Crystal  Case  Theory  Remark  Result
monoclinic (P21/c) Hf0.5Zr0.5O2 with Si on 6.25% of the cation sites  clamped to the polar phase's (111) plane at -3% biaxial strain, in its own lowest orientation, one quasi-random Hf15Zr15Si2O64 cell  r²SCAN+rVV10  not checked against measurements; the monoclinic phase is strongly distorted  mean static permittivity (at fixed strain) 21.5; static permittivity normal to the film (at fixed strain, with its long axis at about 55° to the film's normal, its twofold axis at about 55° to the film's normal and the normal within its acute angle) 19.5; mean optical permittivity 4.66; lowest principal static permittivity (at fixed strain) 15.8; middle principal static permittivity (at fixed strain) 20.7; highest principal static permittivity (at fixed strain) 28.1
tetragonal (P42/nmc) ZrO₂ co-doped with 6.25 at.% Sr and 6.25 at.% Mo (cation basis)  unstressed, disorder represented by a single Zr₂₈Sr₂Mo₂O₆₄ quasirandom cell  DFT-PBEsol  the same calculation in r2SCAN+rVV10 missed its lab check  mean static permittivity (at fixed strain) 40.2; lowest principal static permittivity (at fixed strain) 25.9; middle principal static permittivity (at fixed strain) 44.1; highest principal static permittivity (at fixed strain) 50.6
polar orthorhombic (Pca21) Hf₀.₅Zr₀.₅O₂ with Ga on 12.5% of the cation sites and compensating vacancies on 3.12% of the O sites  (001) thin film under +2% biaxial strain, one quasirandom Hf₁₄Zr₁₄Ga₄O₆₂ supercell  r²SCAN+rVV10  not checked against measurements; the polar phase is strongly distorted  mean static permittivity (at fixed strain) 26.1; static permittivity normal to the film (at fixed strain) 28.6; mean optical permittivity 4.71; static permittivity along the long axis a (at fixed strain) 20.7; static permittivity along b (at fixed strain) 29.0; static permittivity along the polar axis c (at fixed strain) 28.6
tetragonal (P42/nmc) ZrO2 with Ga on 12.5% of the cation sites and F on 6.25% of the anion sites  stress-free, one quasi-random Zr28Ga4O60F4 cell  DFT (LDA)  the same calculation in r2SCAN+rVV10 missed its lab check; the tetragonal cell is distorted, and is tetragonal only on average  mean static permittivity (at fixed strain) 33.6; lowest principal static permittivity (at fixed strain) 19.7; middle principal static permittivity (at fixed strain) 39.5; highest principal static permittivity (at fixed strain) 41.7
monoclinic (P21/c) HfO2 with Zr on 50% of the cation sites  stress-free, one quasi-random Hf16Zr16O64 cell  r²SCAN+rVV10  -  mean static permittivity (at fixed strain) 18.5; lowest principal static permittivity (at fixed strain) 15.1; middle principal static permittivity (at fixed strain) 19.3; highest principal static permittivity (at fixed strain) 21.1
m-phase Hf₀.₅Zr₀.₅O₂ (P21/c) with a tin content of 6.25% of all cations  unstressed, disorder represented by a single Hf₁₅Zr₁₅Sn₂O₆₄ quasirandom cell  DFT-r2SCAN  -  mean static permittivity (at fixed strain) 18.7; lowest principal static permittivity (at fixed strain) 15.4; middle principal static permittivity (at fixed strain) 19.5; highest principal static permittivity (at fixed strain) 21.3
HfO₂:La,Ta (6.25 and 6.25 cat%, respectively) in the monoclinic P21/c phase  unstressed, disorder represented by a single Hf₂₈La₂Ta₂O₆₄ quasirandom cell  DFT (LDA)  -  mean static permittivity (at fixed strain) 18.8; lowest principal static permittivity (at fixed strain) 15.2; middle principal static permittivity (at fixed strain) 19.7; highest principal static permittivity (at fixed strain) 21.6
ZrO₂:La (6.25 cat%) in the monoclinic P21/c phase with compensating V_O on 1.56% of sites  unstressed, disorder represented by a single Zr₃₀La₂O₆₃ quasirandom cell  DFT-r2SCAN  -  mean static permittivity (at fixed strain) 21.1; lowest principal static permittivity (at fixed strain) 17.6; middle principal static permittivity (at fixed strain) 22.2; highest principal static permittivity (at fixed strain) 23.5